Calculated properties

At the DD-r2SCANH with spin-orbit coupling level, Al2MgSe4 (space group R-3m) shows an offset of the lowest direct gap above the band gap computed with DD-r²SCANH of 0.00 eV.

According to r2SCAN, Co4Ca3Ge4 (space group I-43m) has a volume per atom of 17.5 Å³ per atom.

According to PBEsol, Al2Zn2MgGe2 (space group P-3m1) has a ΔEf of -0.05 eV atom⁻¹.

According to BEEF-vdW, Ga2Sc (space group Cmcm) has a magnetic moment per atom of 0.00 μ_B/atom.

According to r2SCAN, LaPb4NaSe6 (space group I41/amd) has a magnetic moment per atom of 0.00 μ_B/atom.

According to r2SCAN, SnB2F8 (space group C2) has a ΔEQ(¹¹⁹Sn) of 0.34 mm/s.

According to HSE06, TiO(SeO3) (space group C2/m) has a calculated smallest direct gap of 4.08 eV.

According to r2SCAN+rVV10, AgBa2P (space group Fm-3m) has a shear modulus of 24 GPa and a modulus of elasticity of 59 GPa.

At the r2SCAN level, TiW3P4 (space group P-6m2) shows a volumetric mass density of 10.29 g cm⁻³, an E_coh per atom of 5.94 eV atom⁻¹ and a density of states at the Fermi level of 0.324 per eV per atom.

According to r2SCAN+rVV10, scheelite-type NaIO4 (space group I41/a) has a ΔEf of -0.75 eV atom⁻¹. As measured, NaIO4 (I41/a) has a formation enthalpy of -429.28 kJ/mol (298 K).

At the r2SCAN+DMFT at 600 K with a fixed double counting level, Ni4Pd5 (space group I4/mmm) (double counting: fixed, bands: r2scan, kelvin: 600) (remark: with mostly assumed scattering) shows a κe(600 K) from paramagnetic DMFT of 57.0 W m-1 K-1.

At the r2SCAN level, Cu2MgLi3Si2 (space group P-4m2) shows a ΔEf of -0.23 eV atom⁻¹.

At the r2SCAN+rVV10 level, the (10-10) surface of wurtzite GaSb (space group P63mc) shows an ionization potential of 4.64 eV. In the lab, GaSb (F-43m) shows an ionisation energy of 4.8 eV (photoemission threshold).

At the phonons alone in r2SCAN, at 300 K level, InRh2Sc (space group P4/mmm) (spin-orbit: if heavy) shows a phonon-limited electrical resistivity at 300 K of 10.74 μΩ-cm and an electron MFP at 300 K (r²SCAN, incl. SOC correction if any) of 48.6 nm.

According to r2SCAN, for the best-conducting or the mean polarisation, Cu21OTe16 (space group P1) (remark: above a zero of ε1 at 1.95 eV that is too damped to count) has a lowest plasmon energy for the most conductive or the average polarisation of 15.74 eV.

According to r2SCAN, Au4Ag3Pd5 (space group Pmm2) has a volume per atom of 16.3 Å³ per atom.

At the r2SCAN level, Be2VN3 (space group Cmc21) shows a bulk modulus of 196 GPa.

According to r2SCAN+U fit to orders, rock-salt CoO (space group Fm-3m) (transition: Néel) has a mean-field Néel temperature T_N from energy mapping of 351 K, a paramagnetic Curie temperature θp by total-energy mapping of magnetic orders of -198 K, a width of the magnon spectrum from mapping the energies of magnetic orders onto a spin model of 68 meV and a spin-wave speed c from a spin model fitted to the energies of magnetic orderings of 19.7 km/s. In the lab, CoO (Fm-3m) shows a Curie-Weiss temperature of -330 K (fcc magnetic ion lattice).

At the HSE06+D3 level, PtSe2 (space group R-3m) (remark: without LO-TO splitting) shows an ω_max(Γ) of 243 cm⁻¹.

At the Boltzmann equation in the hybrid HSE06, with Zn's mass set to 24.3 level, ZnB2O4 (space group I-4) (temperature: 300, grain: 20, mass of: Zn, mass: 24.3) shows a HSE06 mean phonon thermal conductivity κph from the Boltzmann transport equation for 20 nm grains at 300 K with the mass of one atomic species altered of 9.75 W m-1 K-1.

At the strained cells' levels (r2SCAN, without spin-orbit coupling) level, CuGe2P3 (space group Cc) (temperature: 600, bands: hse06, carriers: electrons, doping: 19) shows a CBM deformation potential E_def of 3.2 eV.

At the Boltzmann equation in r2SCAN level, BaTaNbSe4 (space group Pbcm) (temperature: 300) shows a direction-averaged lattice contribution to the thermal conductivity at 300 K from Boltzmann transport theory at the r2SCAN level of 3.67 W m-1 K-1, a smallest principal value of the lattice thermal conductivity tensor at 300 K from the Boltzmann transport equation with r²SCAN of 1.90 W m-1 K-1, a ratio of κL in the most conductive direction to that in the least conductive at 300 K (Boltzmann transport, r²SCAN) of 2.52, an average relative linewidth ⟨Γ/ω⟩ at 300 K from the r2SCAN phonon Boltzmann equation of 0.81 % and a proportion of κL due to wave-like phonon tunnelling at 300 K (Boltzmann equation, r2SCAN) of 2.11 %.

At the r2SCAN level, Mo7Si (space group Pm-3) shows an electron-phonon resistivity at 300 K of 46.6 μΩ-cm.

At the r2SCAN level, Ba3Ga2Ge4 (space group P31m) shows a volume per atom of 27.9 Å³ per atom.

At the r2SCAN level, Pt7I2Br12 (space group Cmce) shows a ΔEf of -0.27 eV atom⁻¹.

At the r2SCAN level, BiCdIn2O6 (space group R3) shows a ΔEf of -1.46 eV atom⁻¹.

According to r2SCAN, Zr2V3Al (space group P63/mmc) has a bulk modulus of 108 GPa.

At the HSE06 level, Zn8Si18O47B2 (space group C2) shows a calculated E_gap of 5.79 eV.

At the r2SCAN+U level, RhFe3O6 (space group R3) shows a volume per atom of 10.3 Å³ per atom.

According to DD-RSH-CAM with spin-orbit coupling, Cd2Ge2Te3Se (space group R3m) has a calculated E_gap of 1.26 eV.

At the r2SCAN level, wurtzite AlN (space group P63mc) shows a volumetric mass density of 3.27 g cm⁻³, an energy relative to competing phases of -1623 meV per atom and an E_coh per atom of 5.82 eV atom⁻¹. Measurements on AlN (P63mc) find a density of 3.27 g/cm³ (wurtzite, ceramic) and a cohesive energy of 5.76 eV per atom (heats of formation).

According to r2SCAN, Al3Ge2As3 (space group R3m) has a bulk modulus of 74 GPa.